A (310) slab of YZr$_{4}$N$_{4}$ (I4/m, No. 87) (outermost layer YZr$_{4}$N$_{4}$, subsurface YZr$_{4}$N$_{4}$) was studied in r2SCAN meta-GGA, where its outer atoms move out from slab middle (Zr) equals -0.13 Å, its outer atoms move out from slab middle (N) equals 0.02 Å and its outer atoms move out from slab middle (Y) equals 0.14 Å.
Within r2SCAN meta-GGA, a (010) slab of Cu$_{2}$O (Cmcm, No. 63) (outermost layer Cu, subsurface O) is found to have an outer atoms move out from slab middle (Cu) of -0.25 Å.
Within r²SCAN+U, a (001) slab of TaVO$_{4}$ (P2$_{1}$/c, No. 14) (outermost layer 2 O, subsurface TaV) is found to have an outer atoms move out from slab middle (O) of -0.07 Å.
Within r²SCAN+rVV10, the (110) surface of K2AgBi (Cmcm) (ending in K over Bi) is found to have an outer atoms move out from slab middle (K) of -0.38 Å.
The (110) surface of TaNb5 (Cmmm) (ending in half a plane of Nb over Nb, Nb and Ta) was studied in r2SCAN meta-GGA, where its outer atoms move out from slab middle (Nb) equals -0.42 Å.
Within r²SCAN+rVV10, a (010) slab of Ca$_{5}$Sn$_{2}$As$_{6}$ (Pbam, No. 55) (outermost layer Ca, subsurface As) is found to have an outer atoms move out from slab middle (Ca) of -0.04 Å.
Within r2SCAN meta-GGA, the (40-1) surface of SrCu2Sn2 (C2/m) (ending in Cu over SrSn2) is found to have an outer atoms move out from slab middle (Cu) of -0.30 Å.
Within r2SCAN meta-GGA, a (001) slab of double perovskite LiSm$_{2}$OsO$_{6}$ (outermost layer a half-occupied layer of Sm$_{2}$O$_{2}$, subsurface 2 O, LiOs, 2 O, Sm$_{2}$O$_{2}$ and 2 O) is found to have an outer atoms move out from slab middle (O) of 0.05 Å and an outer atoms move out from slab middle (Sm) of -0.36 Å.
The (110) surface of HoCu4In (F-43m) (ending in half a plane of Cu over HoCu2In) was studied in r2SCAN meta-GGA, where its outer atoms move out from slab middle (Cu) equals -0.29 Å.
Within r²SCAN+U, a (01$\bar{1}$2) slab of MgNiO$_{3}$ (R$\bar{3}$, No. 148) (outermost layer O, subsurface O and Mg) is found to have an outer atoms move out from slab middle (O) of -0.08 Å.
Within r2SCAN meta-GGA, a (110) slab of Ca$_{5}$Au$_{3}$ (I4/mcm, No. 140) (outermost layer a half-occupied layer of Ca$_{4}$Au$_{2}$, subsurface Au) is found to have an outer atoms move out from slab middle (Ca) of -0.31 Å and an outer atoms move out from slab middle (Au) of -0.29 Å.
Within r²SCAN+rVV10, a (10$\bar{1}$4) slab of RbGdSe$_{2}$ (R$\bar{3}$m, No. 166) (outermost layer Se, subsurface RbGd) is found to have an outer atoms move out from slab middle (Se) of 0.00 Å.
A (20$\bar{1}$) slab of BiTeS (C2/m, No. 12) (outermost layer S, subsurface Te) was studied in r²SCAN+rVV10, where its outer atoms move out from slab middle (S) equals 0.12 Å.
Within r²SCAN+rVV10, a (001) slab of La$_{6}$SiP$_{4}$ (Cmcm, No. 63) (outermost layer a half-occupied layer of LaSi, subsurface La) is found to have an outer atoms move out from slab middle (La) of -0.05 Å and an outer atoms move out from slab middle (Si) of -0.72 Å.
Within r2SCAN meta-GGA, the (001) surface of K2S2O8 (P-1) (ending in O over O and K) is found to have an outer atoms move out from slab middle (O) of -0.03 Å.
A (20$\bar{1}$) slab of ScSe$_{2}$ (C2/m, No. 12) (outermost layer Se, subsurface ScSe) was studied in r2SCAN meta-GGA, where its outer atoms move out from slab middle (Se) equals -0.07 Å.
Within r2SCAN meta-GGA, a (10$\bar{1}$0) slab of alpha-AlF$_{3}$ (R$\bar{3}$c, No. 167) (outermost layer F, subsurface AlF) is found to have an outer atoms move out from slab middle (F) of 0.88 Å.
Within r²SCAN+U, a (31$\bar{2}$) slab of ZnNi$_{4}$O$_{5}$ (C2/m, No. 12) (outermost layer ZnNi$_{4}$O$_{5}$, subsurface ZnNi$_{4}$O$_{5}$) is found to have an outer atoms move out from slab middle (O) of -0.01 Å, an outer atoms move out from slab middle (Ni) of -0.04 Å and an outer atoms move out from slab middle (Zn) of -0.02 Å.
Within r2SCAN meta-GGA, a (001) slab of Hf$_{2}$NiP (P2$_{1}$/m, No. 11) (outermost layer Hf, subsurface P) is found to have an outer atoms move out from slab middle (Hf) of -0.38 Å.
Within r2SCAN meta-GGA, the (10-14) surface of CaLa2ZrO6 (R-3) (ending in 2 O over LaO) is found to have an outer atoms move out from slab middle (O) of -0.35 Å.
Within r2SCAN meta-GGA, a (021) slab of Rh$_{6}$GaAl$_{5}$ (Cmmm, No. 65) (outermost layer a half-occupied layer of Ga, subsurface Rh) is found to have an outer atoms move out from slab middle (Ga) of -0.16 Å.
Within r2SCAN meta-GGA, a (11$\bar{2}$0) slab of La$_{3}$ScO$_{6}$ (R$\bar{3}$, No. 148) (outermost layer a half-occupied layer of La, subsurface O) is found to have an outer atoms move out from slab middle (La) of -0.28 Å.
A (001) slab of Sr$_{3}$Cu$_{2}$Fe$_{2}$O$_{5}$Se$_{2}$ (I4/mmm, No. 139) (outermost layer a half-occupied layer of Cu, subsurface Se) was studied in r2SCAN meta-GGA, where its outer atoms move out from slab middle (Cu) equals -0.66 Å.
The (100) surface of cubic perovskite CsYbF3 (Pm-3m) (ending in half a plane of CsF over YbF2) was studied in r2SCAN meta-GGA, where its outer atoms move out from slab middle (Cs) equals 0.11 Å and its outer atoms move out from slab middle (F) equals -0.09 Å.
Within r2SCAN meta-GGA, a (100) slab of cubic ZrV$_{2}$O$_{7}$ (Pa$\bar{3}$, No. 205) (outermost layer O, subsurface V) is found to have an outer atoms move out from slab middle (O) of -0.14 Å.
A (001) slab of TlI (Cmcm, No. 63) (outermost layer a half-occupied layer of TlI, subsurface TlI) was studied in r²SCAN+rVV10, where its outer atoms move out from slab middle (Tl) equals -0.22 Å and its outer atoms move out from slab middle (I) equals -0.05 Å.
A (110) slab of FeAl$_{2}$O$_{4}$ (I4$_{1}$/amd, No. 141) (outermost layer a half-occupied layer of Fe, subsurface 2 O) was studied in r²SCAN+U, where its outer atoms move out from slab middle (Fe) equals -0.69 Å.
Within r2SCAN meta-GGA, a (10$\bar{1}$1) slab of ordered Hf$_{0.5}$Zr$_{0.5}$N (R$\bar{3}$m, No. 166) (outermost layer a half-occupied layer of Hf, subsurface N) is found to have an outer atoms move out from slab middle (Hf) of -0.20 Å.
A (011) slab of CaSn$_{2}$O$_{4}$ (Imma, No. 74) (outermost layer a half-occupied layer of Ca, subsurface Sn) was studied in r2SCAN meta-GGA, where its outer atoms move out from slab middle (Ca) equals -0.28 Å.
The (001) surface of Ti6Mo2Zn (C2/m) (ending in half a plane of Zn over Ti) was studied in r2SCAN meta-GGA, where its outer atoms move out from slab middle (Zn) equals -0.11 Å.
Within r²SCAN+rVV10, a (100) slab of La$_{4}$As$_{3}$ (I$\bar{4}$3d, No. 220) (outermost layer a half-occupied layer of As, subsurface 2 La) is found to have an outer atoms move out from slab middle (As) of -0.18 Å.
A (001) slab of Sb$_{2}$S$_{6}$O$_{21}$ (P$\bar{1}$, No. 2) (outermost layer O, subsurface O and S) was studied in r²SCAN+rVV10, where its outer atoms move out from slab middle (O) equals 0.05 Å.